Simulation summary

the palladium cobalt silicide PdCoSi2 in Pmc21 was studied in PET-OMat-S (machine-learned potential), where its min. optical phonon freq. at Γ (imag. as negative) equals 114.1 cm⁻¹.
RuCo4Ni2 in Cm was studied in PET-OMat-S (machine-learned potential), where its min. optical phonon freq. at Γ (imag. as negative) equals 123.3 cm⁻¹.